| Formula | Functional | Remark | Activation barrier from the adsorbed reactant [eV] |
|---|---|---|---|
| CCHCHC(C)C* → CCHCHCC* + C* on Ru(0001) | rev-vdW-DF2 | this method missed its lab check | 0.94 |